Computed values

low-cristobalite SiO₂ (101) facet terminated by single silanols at 4.9/nm², Al atom (bonded to Cl, and to O of the surface) of intact adsorbed AlCl, coverage 0.61 × 10¹⁴ cm⁻²
functional: r²SCAN ΔSCF on r²SCAN+rVV10 geometries
remark: its lab check passed, but had no case like this; its calibration, in a metal, may not carry over; at best metastable, as a reacted form is lower
core-level Al 2p3/2 binding energy (from the vacuum level of the adsorbate-free surface, calibrated to one measured line): 79.97 eV

amorphous Al₂O₃ with 7.2 F atoms/nm², Al atom (in C2H6Al; bonded to 2 C, and to 2 F of the surface) of reacted AlMe3 (split into C2H6Al (on F) and CH3 (on Al)), coverage 0.90 × 10¹⁴ cm⁻²
functional: HSE06 ΔSCF on r²SCAN+rVV10 geometries
remark: its lab check passed, but had no case like this; one small patch, and a learned potential made the glass; the surface is metastable, as it has a lower form; its calibration, in a metal, may not carry over; other products may be lower
core-level Al 2p3/2 binding energy (from the vacuum level of the adsorbate-free surface, calibrated to one measured line): 80.87 eV